DD-RSH-CAM run on rhombohedral PbRb₄Br₆ [R3̄c], neutral Br vacancy, 44-atom cell finished: theoretical gap between filled and empty levels = 2.972 eV, net spin moment of the cell = 1 μB, largest spin moment on one atom = 0.309 μB
SCAN+rVV10 run on MgPbSnS3 [P3m1], (11-20) surface, 7.9 Å film (remark: doubtful: it includes the strain energy of another functional's geometry) finished: surface energy = 0.34 J/m2